Simulation summary

When KF·4H2O (P21/c) is calculated with r2SCAN+rVV10, the mean Bader charge (K) is 0.89 e, the mean Bader charge (O) is -1.27 e, the mean Bader charge (H) is 0.62 e and the mean Bader charge (F) is -0.82 e.
When CaAu2Ge2 (I4/mmm) is calculated with r2SCAN, the mean Bader charge (Ca) is 1.48 e, the mean Bader charge (Au) is -0.91 e and the mean Bader charge (Ge) is 0.17 e.
We ran r2SCAN on Mg3Pd2PtIn3 (P-62m) and found that its mean Bader charge (Mg) is 1.58 e, its mean Bader charge (Pd) is -1.20 e, its mean Bader charge (Pt) is -2.38 e and its mean Bader charge (In) is 0.01 e.
We ran r2SCAN+rVV10 on RbScAu2Sb2 (P-3m1) and found that its mean Bader charge (Rb) is 0.75 e, its mean Bader charge (Sc) is 1.68 e, its mean Bader charge (Au) is -0.98 e and its mean Bader charge (Sb) is -0.23 e.
When BaLa2FeN4 (Cmcm) is calculated with r2SCAN, the mean Bader charge (Ba) is 1.39 e, the mean Bader charge (La) is 1.83 e, the mean Bader charge (Fe) is 1.27 e and the mean Bader charge (N) is -1.58 e.
When Sc3CoSi3 (C2/m) is calculated with r2SCAN, the mean Bader charge (Sc) is 1.50 e, the mean Bader charge (Co) is -0.82 e and the mean Bader charge (Si) is -1.23 e.
We ran r2SCAN on calcium zinc oxysulfide (Cmc21) and found that its mean Bader charge (Ca) is 1.55 e, its mean Bader charge (Zn) is 1.11 e, its mean Bader charge (O) is -1.37 e and its mean Bader charge (S) is -1.30 e.
We ran r2SCAN on LaSb3O9 (Cmcm) and found that its mean Bader charge (La) is 2.32 e, its mean Bader charge (Sb) is 3.11 e and its mean Bader charge (O) is -1.30 e.
We ran r2SCAN+rVV10 on Y6FeI10 (P-1) and found that its mean Bader charge (Y) is 1.65 e, its mean Bader charge (Fe) is -2.67 e and its mean Bader charge (I) is -0.72 e.
We ran r2SCAN on Nb6CoGa (Pm-3) and found that its mean Bader charge (Nb) is 0.33 e, its mean Bader charge (Co) is -1.04 e and its mean Bader charge (Ga) is -0.96 e.
When Rb3Na2UF9 (P-3m1) is calculated with r2SCAN+U, the mean Bader charge (Rb) is 0.90 e, the mean Bader charge (Na) is 0.90 e, the mean Bader charge (U) is 2.80 e and the mean Bader charge (F) is -0.81 e.
We ran r2SCAN+rVV10 on C11H16Cl2CuN4 (P-1) and found that its mean Bader charge (N) is -0.83 e, its mean Bader charge (H) is 0.11 e, its mean Bader charge (Cu) is 1.06 e, its mean Bader charge (C) is 0.17 e and its mean Bader charge (Cl) is -0.65 e.
We ran r2SCAN on Rh5AgIn4 (P4/mmm) and found that its mean Bader charge (Rh) is -0.57 e, its mean Bader charge (Ag) is 0.02 e and its mean Bader charge (In) is 0.71 e.
We ran r2SCAN on Ca2Fe2CP2 (C2/m) and found that its mean Bader charge (Ca) is 1.42 e, its mean Bader charge (Fe) is 0.43 e, its mean Bader charge (C) is -1.32 e and its mean Bader charge (P) is -1.19 e.
We ran r2SCAN on Y3Co2Al7 (R-3m) and found that its mean Bader charge (Y) is 1.47 e, its mean Bader charge (Co) is -2.82 e and its mean Bader charge (Al) is 0.18 e.
We ran r2SCAN on LiCaOCl (P63mc) and found that its mean Bader charge (Li) is 0.89 e, its mean Bader charge (Ca) is 1.55 e, its mean Bader charge (O) is -1.55 e and its mean Bader charge (Cl) is -0.89 e.